First-principles data

According to a mean-field microkinetic model on RPBE//rev-vdW-DF2 (worse than guessing on published processes), thermal ALD of PtSi on Si-terminated PtSi(011) (axes b < a < c) from Pt(acac)2, then SiH2Cl2 (doses: 10 Pa for 2 s then 100 Pa for 10 s, with 5 s purges, acac: acetylacetonate) (remark: this model missed its lab check; the model has no sink for the precursor's carbon, so any that stays limits growth; some by-products' volatility is assumed; saturation is unsure, as dense layers rebuild the surface; no growth of PtSi; that may be false, as this functional puts deposition too far uphill) has a net Pt GPC at 400 °C of 0.00 atoms/nm² and a net Si GPC at 400 °C of 0.00 atoms/nm².